Calculated properties

1. substitutional F at a site 3.0 Å below the Mo(100) surface, F displaced from the lattice site after relaxation: rev-vdW-DF2 signed vertical distance of F above the clean slab's top atoms -3.07 Å, off-centre displacement of the fluorine atom 1.05 Å, minimum F–Mo interatomic distance 2.20 Å, Bader effective charge of F -0.78 e, maximum host-atom displacement 0.42 Å
2. one fluorine atom incorporated on the zirconium sublattice of ZrSi2 at 4.6 Å below the silicon-terminated (021) face, axes c < a < b, F relaxes off the site: rev-vdW-DF2 signed vertical distance of F above the clean slab's top atoms -3.90 Å, off-centre displacement of the fluorine atom 1.25 Å, minimum F–Si interatomic distance 1.73 Å, Bader effective charge of F -0.92 e, maximum host-atom displacement 0.62 Å
3. single F-for-Ir substitution in the uppermost atomic plane of Ir(100), F displaced from the lattice site after relaxation: rev-vdW-DF2 (remark: the real surface reconstructs, unlike this one) signed vertical distance of F above the clean slab's top atoms 1.60 Å, off-centre displacement of the fluorine atom 2.28 Å, minimum F–Ir interatomic distance 1.95 Å, Bader effective charge of F -0.56 e, maximum host-atom displacement 0.08 Å
4. F_Al defect 2.5 Å beneath the Al/Sc-terminated (111) surface of Al3Sc, F displaced from the lattice site after relaxation: rev-vdW-DF2 signed vertical distance of F above the clean slab's top atoms -1.46 Å, off-centre displacement of the fluorine atom 1.39 Å, minimum F–Al interatomic distance 1.99 Å, minimum F–Sc interatomic distance 2.21 Å, Bader effective charge of F -0.96 e, maximum host-atom displacement 0.39 Å
5. substitutional F on one Si site 5.1 Å below the Si-terminated PtSi(011) surface, indices refer to a cell with b < a < c: rev-vdW-DF2 signed vertical distance of F above the clean slab's top atoms -5.13 Å, off-centre displacement of the fluorine atom 0.58 Å, minimum F–Pt interatomic distance 2.36 Å, Bader effective charge of F -0.69 e, maximum host-atom displacement 0.40 Å
6. one fluorine atom incorporated on the molybdenum sublattice of Mo3Si at 4.1 Å below the silicon-terminated (110) face: rev-vdW-DF2 signed vertical distance of F above the clean slab's top atoms -4.12 Å, off-centre displacement of the fluorine atom 0.09 Å, minimum F–Mo interatomic distance 2.16 Å, Bader effective charge of F -0.80 e, maximum host-atom displacement 0.38 Å
7. atomic F on the Al-terminated θ-CuAl2(001) surface, F coverage 5.5 atoms/nm² (4 per cell), most weakly bound adatom at its most stable site, the rest staying adsorbed: rev-vdW-DF2 signed vertical distance of F above the clean slab's top atoms 2.10 Å, minimum F–Al interatomic distance 1.69 Å, nearest-neighbor F–F distance between this atom and the rest of the layer 2.63 Å, Bader effective charge of F -0.85 e
8. subsurface F_i beneath Ni/Si-terminated NiSi(111), axes b < a < c, 1.3 F atoms/nm², most stable site up to 2.15 Å deep: rev-vdW-DF2 (remark: a host atom moved far off its site; metastable, as a structure with a displaced host atom lies lower) signed vertical distance of F above the clean slab's top atoms -1.73 Å, minimum F–Si interatomic distance 1.84 Å, Bader effective charge of F -0.94 e
9. substitutional F at a site 2.1 Å below the Cu(111) surface: rev-vdW-DF2 signed vertical distance of F above the clean slab's top atoms -2.26 Å, off-centre displacement of the fluorine atom 0.20 Å, minimum F–Cu interatomic distance 2.43 Å, Bader effective charge of F -0.73 e, maximum host-atom displacement 0.04 Å
10. one fluorine atom incorporated on the silicon sublattice of ScSi at 5.4 Å below the scandium-terminated (010) face, axes c < a < b, F relaxes off the site: rev-vdW-DF2 signed vertical distance of F above the clean slab's top atoms -4.52 Å, off-centre displacement of the fluorine atom 1.07 Å, minimum F–Sc interatomic distance 2.07 Å, Bader effective charge of F -0.88 e, maximum host-atom displacement 0.19 Å
11. substitutional F on one Si site 3.0 Å below the Si-terminated NiSi2(111) surface, F displaced from the lattice site after relaxation: rev-vdW-DF2 signed vertical distance of F above the clean slab's top atoms -2.47 Å, off-centre displacement of the fluorine atom 1.22 Å, minimum F–Si interatomic distance 1.71 Å, minimum F–Ni interatomic distance 2.02 Å, Bader effective charge of F -0.88 e, maximum host-atom displacement 0.62 Å